Calculated properties

According to r²SCAN+rVV10 with HSE06 band edges, a film of Ti3SiC2(0001) on PbS(111) (remark: this method failed a lab check: a barrier's change between two metals on one substrate) has a hole barrier of 0.758 eV.
At the r²SCAN with HSE06 band edges level, the Sc3Pt–a-SiO2 interface (remark: a learned potential made the glass; doubtful) shows a hole barrier of 5.98 eV.
According to r²SCAN with hybrid band edges, a film of a-Al0.6Si0.4O0.38N0.88 on GaN (remark: a learned potential made the glass) has a hole barrier of -0.0760 eV.
According to r²SCAN with hybrid band edges, a film of a-Ga2Ge2O7 on GaN (remark: a learned potential made the glass) has a hole barrier of 1.49 eV.
According to r²SCAN with HSE06 band edges, the Nb3Sb–a-Al2O3 interface (remark: a learned potential made the glass; doubtful) has a hole barrier of 4.31 eV.
According to r²SCAN with HSE06 band edges, the RuY–a-ZrO2 interface (remark: a learned potential made the glass; doubtful) has a hole barrier of 4.36 eV.
At the r²SCAN with HSE06 band edges level, Ta3Bi on amorphous Al2O3 (remark: a learned potential made the glass; doubtful) shows a hole barrier of 3.98 eV.
At the r²SCAN with HSE06 band edges level, VY on amorphous HfO2 (remark: a learned potential made the glass; doubtful) shows a hole barrier of 4.51 eV.
At the r²SCAN with HSE06 band edges level, the Ba3Ni–a-HfO2 interface (remark: a learned potential made the glass; doubtful) shows a hole barrier of 4.62 eV.
According to r²SCAN with HSE06 band edges, Al3Ba on amorphous SiO2 (remark: a learned potential made the glass; doubtful) has a hole barrier of 6.27 eV.
At the r²SCAN+rVV10 with HSE06 band edges level, P63/mmc Pm(0001) on Fm-3m PbSe(100) (remark: this method failed a lab check: a barrier's change between two metals on one substrate; 4f levels left out) shows a hole barrier of 0.373 eV.
According to r²SCAN with HSE06 band edges, the Ta3Sc–a-HfO2 interface (remark: a learned potential made the glass; doubtful) has a hole barrier of 4.43 eV.
At the r²SCAN with HSE06 band edges level, Al3La on amorphous ZrO2 (remark: a learned potential made the glass; doubtful) shows a hole barrier of 4.21 eV.
At the r²SCAN with HSE06 band edges level, the Al3Y–a-HfO2 interface (remark: a learned potential made the glass; doubtful) shows a hole barrier of 4.47 eV.
According to r²SCAN with hybrid band edges, a film of a-Al0.6Mg0.4O1.3 on GaN (remark: a learned potential made the glass) has a hole barrier of 1.92 eV.
According to r²SCAN with HSE06 band edges, TiTl on amorphous Al2O3 (remark: a learned potential made the glass; doubtful) has a hole barrier of 4.47 eV.
At the r²SCAN with HSE06 band edges level, the Ir3Ba–a-HfO2 interface (remark: a learned potential made the glass; doubtful) shows a hole barrier of 4.10 eV.
At the r²SCAN with HSE06 band edges level, the Al–a-ZrO2 interface (remark: a learned potential made the glass; doubtful) shows a hole barrier of 4.29 eV.
According to r²SCAN with HSE06 band edges, Mg on amorphous ZrO2 (remark: a learned potential made the glass; doubtful) has a hole barrier of 4.41 eV.
According to r²SCAN with HSE06 band edges, AlMo on amorphous HfO2 (remark: a learned potential made the glass; doubtful) has a hole barrier of 4.18 eV.
At the r²SCAN with hybrid band edges level, a film of a-Ga0.6Si0.4O1.03N0.44 on GaN (remark: a learned potential made the glass) shows a hole barrier of 0.123 eV.
According to r²SCAN with HSE06 band edges, the Ir3Rh–a-HfO2 interface (remark: a learned potential made the glass; doubtful) has a hole barrier of 3.12 eV.
At the r²SCAN with HSE06 band edges level, the LuW–a-ZrO2 interface (remark: a learned potential made the glass; doubtful) shows a hole barrier of 4.37 eV.
According to r²SCAN with HSE06 band edges, Mo3Al on amorphous ZrO2 (remark: a learned potential made the glass; doubtful) has a hole barrier of 3.97 eV.